DFT results

r2SCAN+rVV10 predicts that a bilayer of BiTeI (Te-Bi-I from the bottom) in AbC BaC stacking (sites lettered from the bottom, anions in capitals) (remark: not checked against measurements) has an energy difference relative to the AbC AcB stacking configuration of -1.50 meV per unit cell, an electrostatic potential jump from the vacuum below to the vacuum above of -820.2 mV and a Δne transferred from the lower to the upper layer of 1.79 ×10¹² cm⁻².